{"compound": "Ta4Se3S5", "space_group": "Cm, no. 8", "method": "rVV10", "formation energy from the elements [eV per atom]": -0.98}
{"compound": "ZrGe2 (zirconium digermanide)", "space_group": "P6_222, no. 180", "method": "PBEsol", "lowest ω_opt(Γ) (< 0 if imaginary) [cm^-1]": 95.52}
{"compound": "SrO2 (strontium dioxide)", "space_group": "C2/c, no. 15", "system": "-0.75% biaxial strain in the (001) plane", "method": "PET-OMat-S (machine-learned potential)", "average lattice thermal conductivity at room temperature [W/m-K]": 5.350, "direction-averaged lattice contribution to the thermal conductivity at room temperature with every element isotopically pure [W/m-K]": 5.361}
{"compound": "Al4GaN5", "space_group": "Immm, no. 71", "system": "-1.2% biaxial strain in the (001) plane", "method": "PET-OMAD-S+D3(BJ) (machine-learned potential)", "strain energy per atom [meV atom⁻¹]": 4.893, "mean in-plane stress (negative in compression) [GPa]": -8.030}
{"compound": "Mg3Hf3NiPd5", "space_group": "Cmm2, no. 35", "method": "r2SCAN", "lowest ω_opt(Γ) (< 0 if imaginary) [cm^-1]": 65.44}
{"compound": "Ti2MnFePt4", "space_group": "Cmmm, no. 65", "method": "HSE06", "formation energy from the elements [eV per atom]": -0.93}
{"compound": "Tl3Ga3SeS2Te3", "space_group": "P1, no. 1", "method": "rVV10", "lowest ω_opt(Γ) (< 0 if imaginary) [cm^-1]": 26.07}
{"compound": "Ta2Nb2CN", "space_group": "P3m1", "method": "HSE12s+SOC", "density of states N(E) averaged over approximately EF ± 0.2 eV [states/eV per atom]": 0.322}
{"compound": "alpha-AgGaO2", "space_group": "R-3m", "system": "+3% uniaxial strain along [1-100]", "method": "r2SCAN", "calculated E_gap [eV]": 1.02, "experiment": "unstrained AgGaO2 (α, delafossite, R-3m): band gap = 2.38 eV"}
{"compound": "Al3PSb2", "space_group": "P3m1, no. 156", "method": "HISS+SOC", "atomic volume [Å³/atom]": 25.9}
{"compound": "Sc5C", "space_group": "R-3m, no. 166", "method": "LDA", "calculated E_gap [eV]": 0.00}
{"compound": "BaPdNiSi", "space_group": "R3m, no. 160", "system": "on the lattice of BaPdNiGa", "method": "HSE06", "calculated E_gap [eV]": 0.00}
{"compound": "Ga3Al2PAs4", "space_group": "R3m, no. 160", "method": "PBEsol", "remark": "without LO-TO splitting", "highest Γ-point phonon frequency [cm^-1]": 377}
{"compound": "InGa5N4As2", "space_group": "P1, no. 1", "method": "HSE06", "formation energy from the elements [eV per atom]": -0.21}
{"compound": "Sn5PbTe6", "space_group": "P-31m, no. 162", "method": "LDA", "bulk modulus B [GPa]": 45}
{"compound": "ScTaO4 (scandium orthotantalate)", "space_group": "C2/m, no. 12", "method": "BEEF-vdW", "hole effective mass mh* harmonically averaged over directions [m_e]": 7.542}